Computed values

1. sapphire (Al2O3), Cl-Si pair (Cl_O–Si_Al), lowest formation energy configuration for each q: HSE06 (remark: the supercell may bias an open shell's anisotropy; not checked against measurements) transition level above the valence band top at a hydrostatic volume change of -1.5% (0/-1) 7.322 eV, transition level above the valence band top at a hydrostatic volume change of +1.5% (0/-1) 7.150 eV, transition level above the valence band top at -2% biaxial strain in the (001) plane (0/-1) 7.465 eV, transition level above the valence band top at +2% biaxial strain in the (001) plane (0/-1) 6.809 eV, transition level above the valence band top at -1% strain under uniaxial stress along [100] in the most favourable orientation (0/-1) 7.240 eV, transition level above the valence band top at +1% strain under uniaxial stress along [100] in the most favourable orientation (0/-1) 7.118 eV
2. monoclinic HfO2, Sr-H pair (Sr_Hf–H_i), lowest formation energy configuration for each q: HSE06 (remark: the pair may not be bound; not checked against measurements) transition level above the valence band top at a hydrostatic volume change of -1.5% (-1/-3) 4.536 eV, transition level above the valence band top at a hydrostatic volume change of +1.5% (-1/-3) 4.476 eV, transition level above the valence band top at +2% biaxial strain in the (001) plane (-1/-3) 4.476 eV, transition level above the valence band top at -1% strain under uniaxial stress along [100] (-1/-3) 4.521 eV, transition level above the valence band top at +1% strain under uniaxial stress along [100] (-1/-3) 4.465 eV
3. α-Ge, Sb-vacancy complex (Sb_Ge–V_Ge), lowest formation energy configuration for each q: HSE06 (remark: the spin is unsure) transition level above the valence band top at a hydrostatic volume change of -1.5% (-1/-2) 0.414 eV, transition level above the valence band top at a hydrostatic volume change of +1.5% (-1/-2) 0.420 eV, transition level above the valence band top at -2% biaxial strain in the (001) plane in the most favourable orientation (-1/-2) 0.314 eV, transition level above the valence band top at +2% biaxial strain in the (001) plane in the most favourable orientation (-1/-2) 0.219 eV, transition level above the valence band top at -1% strain under uniaxial stress along [110] in the most favourable orientation (-1/-2) 0.310 eV, transition level above the valence band top at +1% strain under uniaxial stress along [110] in the most favourable orientation (-1/-2) 0.381 eV
4. 4H-SiC (space group P63mc), N on C's site next to interstitial N, in its lowest form at each charge: HSE06 (remark: its two charges lie on unlike sites or axes; not checked against measurements) transition level above the valence band top at a hydrostatic volume change of -1.5% (+1/0) 0.778 eV, transition level above the valence band top at a hydrostatic volume change of +1.5% (+1/0) 0.739 eV, transition level above the valence band top at -2% biaxial strain in the (001) plane (+1/0) 0.757 eV, transition level above the valence band top at +2% biaxial strain in the (001) plane (+1/0) 0.647 eV, transition level above the valence band top at -1% strain under uniaxial stress along [100] in the most favourable orientation (+1/0) 0.676 eV, transition level above the valence band top at +1% strain under uniaxial stress along [100] in the most favourable orientation (+1/0) 0.706 eV
5. low quartz (SiO2), B-Hf pair (B_Si–Hf_Si), lowest formation energy configuration for each q: HSE06 (remark: the supercell may bias an open shell's anisotropy; not checked against measurements) transition level above the valence band top at a hydrostatic volume change of -1.5% (0/-1) 2.047 eV, transition level above the valence band top at a hydrostatic volume change of +1.5% (0/-1) 2.033 eV, transition level above the valence band top at -2% biaxial strain in the (001) plane (0/-1) 2.103 eV, transition level above the valence band top at -1% strain under uniaxial stress along [100] in the most favourable orientation (0/-1) 2.054 eV, transition level above the valence band top at +1% strain under uniaxial stress along [100] in the most favourable orientation (0/-1) 2.011 eV
6. HfSiO4 (space group I4_1/amd), Al-B pair (Al_Si–B_Si), lowest formation energy configuration for each q: HSE06 (remark: the pair may not be bound; the supercell may bias an open shell's anisotropy; not checked against measurements) transition level above the valence band top at a hydrostatic volume change of -1.5% (-1/-2) 1.463 eV, transition level above the valence band top at a hydrostatic volume change of +1.5% (-1/-2) 1.462 eV, transition level above the valence band top at -2% biaxial strain in the (001) plane (-1/-2) 1.406 eV, transition level above the valence band top at +2% biaxial strain in the (001) plane (-1/-2) 1.498 eV, transition level above the valence band top at -1% strain under uniaxial stress along [100] in the most favourable orientation (-1/-2) 1.481 eV, transition level above the valence band top at +1% strain under uniaxial stress along [100] in the most favourable orientation (-1/-2) 1.504 eV
7. c-Si, N-S pair (N_Si–S_Si), lowest formation energy configuration for each q: HSE06 transition level above the valence band top at a hydrostatic volume change of -1.5% (+1/0) 1.046 eV, transition level above the valence band top at a hydrostatic volume change of +1.5% (+1/0) 1.077 eV, transition level above the valence band top at -1% strain under uniaxial stress along [110] in the most favourable orientation (+1/0) 0.989 eV, transition level above the valence band top at +1% strain under uniaxial stress along [110] in the most favourable orientation (+1/0) 1.047 eV
8. ZB GaAs, Ni-on-Ga substitution, lowest formation energy configuration for each q: HSE06 transition level above the valence band top at a hydrostatic volume change of -1.5% (-1/-2) 1.263 eV, transition level above the valence band top at -2% biaxial strain in the (001) plane in the most favourable orientation (-1/-2) 1.206 eV, transition level above the valence band top at -1% strain under uniaxial stress along [110] in the most favourable orientation (-1/-2) 1.205 eV